Simulation summary

According to r2SCAN-D4/SMD//B3LYP-D4, the Si-O bond-breaking step in wet etching of Ga silicate by aqueous OH⁻ (cluster model SiF3-OGa(OH)2(H2O)) (plus 3 explicit H2O, etchant conc. 1 M, proceeding associatively) (remark: this method missed its lab check; includes the metal's uptake of water; the metal may hold too few waters; forms with a further bridge, which can be much lower, were left out) has a Gibbs energy of the reactant complex relative to the separated reactants (25 °C) of -69.5 kJ/mol, a Gibbs energy of the first transition state relative to the separated reactants (Si-O forms, 25 °C) of -56.1 kJ/mol, a Gibbs energy of the first intermediate relative to the separated reactants (adduct, 25 °C) of -63.2 kJ/mol, a Gibbs energy of the second transition state relative to the separated reactants (H transfer, 25 °C) of -62.5 kJ/mol, a Gibbs energy of the second intermediate relative to the separated reactants (adduct, 25 °C) of -76.2 kJ/mol and a Gibbs energy of the third transition state relative to the separated reactants (H transfer, 25 °C) of -77.8 kJ/mol.
According to HSE06 on r2SCAN geometries, In2O3 (cubic, Ia-3) with a substitutional Pb content of 9.5×10²⁰/cm³ (3.12% of In lattice sites) (r2SCAN cell dimensions of the dopant-free crystal, periodic neutral dopants on 6-coordinate sites with O ligands, local point group 2, spin-orbit effects excluded) (remark: not checked against measurements; another form is close in energy, and other methods may prefer it; unreliable, as the coarse k-mesh may polarize the carriers falsely; its carriers are neither clearly free nor bound) has a spin splitting of the valence band edge (minority minus majority) of 0.025 eV.
At the DFT-HSE06 level, the Li(Al)-Hf(Al) associate in AlN (charge 0, spin 1/2, about C1 symmetry, nucleus: N with 4 Al at 1.88 to 1.90 Å, 2.89 Å from the atom with the most spin) shows a net p spin on the atom (in its PAW sphere) of 0.036 electrons.
According to DFT-r2SCAN, the V(O)-Hf(Zr) associate in m-ZrO2 (net charge +2, at the O lattice position having 3 Zr atoms 2.05 to 2.16 Å away) (remark: such values missed their lab check) has an initial-state O 1s binding-energy shift from the perfect crystal (one atom 3.2 Å from the defect's centre, the higher in value of 2 sorts there) of 0.70 eV, an initial-state O 1s binding-energy shift from the perfect crystal (one atom 3.4 Å from the defect's centre) of 0.43 eV, an initial-state O 1s binding-energy shift from the perfect crystal (one atom 3.5 Å from the defect's centre, the lower in value of 2 sorts there) of 0.32 eV, an initial-state O 1s binding-energy shift from the perfect crystal (one atom 3.5 Å from the defect's centre, the higher in value of 2 sorts there) of 0.62 eV, an initial-state O 1s binding-energy shift from the perfect crystal (one atom 3.6 Å from the defect's centre) of 0.44 eV and an initial-state O 1s binding-energy shift from the perfect crystal (one atom 3.7 Å from the defect's centre) of 0.34 eV.
According to r2SCAN on r2SCAN+rVV10 geometries, a C atom (in CF2; bonded to 2 F, and to C and Si of the surface) of reacted CF2 (turned into C2H3F2 (with CH3 from the slab, on Si)) on CH3-terminated Si(111) (one CH3 per surface Si atom) (at a coverage of 0.87/nm²) (remark: other products may be lower) has a Bader charge of C (ground state) of 0.51 e, a Bader charge of C (with the core hole, counting its charge) of -0.05 e and an adsorbate's gain of Bader electrons with the core hole (which overstates the charge transfer) of 0.83.
According to HSE06 at r2SCAN's lattice, the In(Zn)-Al(Zn) associate in ZnSe (charge 0, Cs symmetry, local vibrational mode: the highest of 3, mainly a stretch of Se-Al) has a harmonic wavenumber (64-site cell, one k-point) of 359 cm-1.
At the HISS level, an O vacancy with extra S near the Si(001)/SiO2 interface, model 2 (0.8 Å from interface 1 on the Si side) (remark: one site in one model; not checked against measurements) shows a binding energy (positive if bound) relative to a free S atom (charge 0 before and after) of 3.92 eV, a binding energy (positive if bound) relative to a free S atom (Fermi level at the VBM of Si) of 3.92 eV, a binding energy (positive if bound) relative to a free S atom (Fermi level at mid-gap of Si) of 3.92 eV and a binding energy (positive if bound) relative to a free S atom (Fermi level at the CBM of Si) of 3.92 eV.
At the DFT-PBEsol level, lateral F diffusion within the coincidence-lattice interface of Rh(111) on Ti-terminated TiN(111) (periodic interface cell with 16:13 surface cells, 13.9° between the lattices, TiN strain -0.4% × -0.4%) (remark: the same calculation in r2SCAN missed its lab check; an idealized interface) shows a migration barrier of the pair of substitutional F and a vacancy on Rh sites (along [-101]) of 2.51 eV, a migration barrier of the pair of substitutional F and a vacancy on Rh sites (along [1-21]) of 2.51 eV, a migration barrier of the interstitial F (along [-101]) of 1.80 eV and a migration barrier of the interstitial F (along [1-21]) of 1.80 eV.
At the HSE06-D3(BJ)//r2SCAN+rVV10 level, the reaction Ga(C2H5)2* → GaC2H5* + H* + C2H4(g) (β-hydride elimination; the group's β H atom goes to a surface Ga atom that is three or more bonds from its site) at two bonded surface atoms (Ga-H and P-Ga(C2H5)2) on otherwise bare GaP(110) surface (periodic cell with a 1.25 nm² cross section) (remark: its k-points omit Γ, so the gap may be too wide) shows a lowest unoccupied level of the slab (after the step, with any gaseous product gone, relative to vacuum) of -3.15 eV.
According to r2SCAN+rVV10, interfacial W in the Mo(110)/two-layer graphene coincidence supercell (most compressed Mo site, substitutional, solute density 1 per 1.12 nm², matching ratio 16:22 surface cells, θ = 6.2°, graphene strain of -0.1% and -2.6%) (remark: not checked against measurements; an idealized interface, with no sites tried inside the graphene) has a segregation energy from a substitutional site in bulk Mo (negative if bound) of 0.33 eV.
At the DFT-r2SCAN level, a Zn atom (bonded to 4 O; 2.48 Å from the defect) at interstitial H (charge -1; as a hydroxyl; nearest metals Ga at 2.3 Å, Zn at 2.4 Å, Zn at 2.5 Å, Zn at 2.6 Å and In at 2.6 Å) in InGaZnO4 quenched into the amorphous state at 3 K ps⁻¹ (remark: not checked against measurements; a learned potential made the glass; it may ionize in a larger cell; metals trap two of the electrons, and in HSE06 such forms are almost never as stable as charge +1; without the cell's charged background, about 0.2 eV higher per unit of positive charge; with the core hole its sign may differ) shows an initial-state Zn 1s binding-energy shift (relative to its element's mean in the defect-free film) of 0.15 eV and an initial-state Zn 1s binding-energy shift (relative to the same atom without the defect) of 0.20 eV.
According to DFT-r2SCAN, Ge3N4 (#176) (β-Si3N4 structure, uniaxial tensile stress along [10-10]) (remark: this method missed its lab check) has a ratio of the ideal strength to the Young's modulus of 0.211.
According to DFT-r2SCAN, an O atom (bonded to 2 In and 1 Ga; to 3 In and 1 Ga without the defect; 2.07 Å from the defect) at an O vacancy (charge +2; the missing O was bonded to 2 In and 2 Ga; nearest metals Ga at 2.3 Å, In at 2.4 Å, Ga at 2.4 Å, In at 2.4 Å and Ga at 3.3 Å) in a-InGaO (In:Ga = 1:2) (remark: such values missed their lab check; a learned potential made the glass) has a quadrupole coupling C_Q of ¹⁷O of 3.99 MHz and a field-gradient asymmetry η of 0.64.
According to DFT-HSE06, oxygen vacancy with incorporated nitrogen near the interface of amorphous HfO2 on amorphous SiO2, model 2 (depth in a-HfO2 = 1.0 Å, relative to interface 1) (remark: one site in one model) has a net spin moment (charge state +3) of 0.00 μB, a length of the N atom's shortest bond, to O (charge state +3) of 1.222 Å and an intrinsic atomic orbital (IAO) charge of the N atom (charge state +3) of -0.11 e.
According to RPBE//rev-vdW-DF2, cleavage of chlorine from surface-bound Ti(CH3)Cl3, with Ti(CH3)Cl2 and Cl both staying adsorbed, on Al3Ti(110) terminated by aluminum has an activation barrier from the adsorbed reactant of 0.40 eV and an energy of the transition state relative to the gas-phase reactant of -0.52 eV.
At the DFT-r2SCAN level, an extra Mg atom in amorphous TiB2 (relaxed from the largest voids, mean over sites) (remark: this method missed its lab check; a learned potential made the glass; the glass settled further at some sites; other atoms move most in some hops; single hops understate the barrier to diffusion) shows a barrier of the easiest single hop of 4.02 eV.
At the r2SCAN+rVV10 level, the band of the bend of OH bonded to two Hf (the 4th highest in wavenumber of 4 such; one mode per cell) at the reacting site after the step O-H* + MoO2Cl2 → O-MoO2Cl* + HCl on amorphous HfO2 with 6.7 OH per nm² (1.2 nm² cell) (remark: such values missed their lab check in r2SCAN+rVV10; one small patch, and a learned potential made the glass; the product may have lower forms) shows a harmonic wavenumber of 590 cm-1.
At the r2SCAN+rVV10//rev-vdW-DF2 level, the reaction AlF2I* → AlFI* + F* on Al-terminated D023-ZrAl3(110) (remark: the same calculation in rev-vdW-DF2 missed its lab check) shows an activation barrier from the adsorbed reactant of 0.60 eV and an energy of the transition state relative to the gas-phase reactant of -2.05 eV.
According to harmonic transition-state theory on rev-vdW-DF2, the reaction Al(CH3)2(Cp)* → Al(CH3)(Cp)* + CH3* on Al/Cu-terminated η2-CuAl(001) (axes b < c < a) (remark: this method missed its lab check on barriers) has a log10 of the forward rate constant in s⁻¹ (200 °C) of 11.7, a log10 of the forward rate constant in s⁻¹ (300 °C) of 11.8, a log10 of the forward rate constant in s⁻¹ (400 °C) of 11.9, a log10 of the backward rate constant in s⁻¹ (300 °C, per site at unit coverages) of 11.0 and a log10 of the reaction probability per collision from the gas (300 °C) of 0.0.
At the HSE06 at r2SCAN's lattice level, the S(C) defect in 4H-SiC (4H polytype, charge +2, C3v symmetry, atom: the defect's S, with 4 Si as neighbours) shows a single-atom (Einstein) wavenumber (stiffest axis, with all other atoms held) of 414 cm-1.
According to LAK on r2SCAN geometries, a Ga atom (bonded to 4 O; 3.58 Å from the defect) at an O vacancy (charge 0; the missing O was bonded to 1 In, 1 Ga and 1 Zn; nearest metals In at 1.3 Å, Ga at 1.7 Å, Zn at 3.2 Å, In at 3.4 Å and Zn at 3.5 Å) in amorphous In-Ga-Zn oxide (In:Ga:Zn = 1:2:1) (remark: such values missed their lab check; a learned potential made the glass; includes a lasting rearrangement of the glass) has a quadrupole coupling C_Q of ⁷¹Ga of 22.5 MHz.
At the ωB97M-V with measured sublimation enthalpies level, the reaction 1/2 [Cu(Me-amd)]2(g) + 1/4 O3(g) → Cu(s) + 3/4 HMe-amd(g) + 1/4 CH3NC(CH3)NCO(g) + 1/4 O2(g) (HMe-amd: N,N'-dimethylacetamidine, Me-amd: N,N'-dimethylacetamidinate) (remark: this method missed its lab check) shows a reaction enthalpy at 298 K of -1.27 eV.
According to DFT-r2SCAN, an In atom (bonded to 6 O; 3.40 Å from the defect) at an O vacancy holding two H (charge +2; as one H on metal and a hydroxyl; the missing O was bonded to 3 Ga; nearest metals Ga at 1.9 Å, Ga at 2.0 Å, Ga at 2.4 Å, In at 3.3 Å and Ga at 3.3 Å) in a-InGaO (In:Ga = 1:1) (remark: not checked against measurements; a learned potential made the glass; without the cell's charged background, about 0.2 eV higher per unit of positive charge; with the core hole its sign may differ) has an initial-state In 1s binding-energy shift (relative to its element's mean in the defect-free film) of -0.10 eV and an initial-state In 1s binding-energy shift (relative to the same atom without the defect) of 0.08 eV.
According to LAK on r2SCAN geometries, an H atom (neighbours Ga at 1.54 Å (which has 3 O); nearest O at 2.24 and 2.56 Å) at interstitial H (charge -1; as H on metal; nearest metals Ga at 1.5 Å, Zn at 2.8 Å, Zn at 2.9 Å, Ga at 3.1 Å and Ga at 3.2 Å) in a-GaZnO (Ga:Zn = 1:1) (remark: such values missed their lab check, which had only other elements; a learned potential made the glass; usually not the lowest form at this charge) has a quadrupole coupling C_Q of ²H of 0.076 MHz and a field-gradient asymmetry η of 0.05.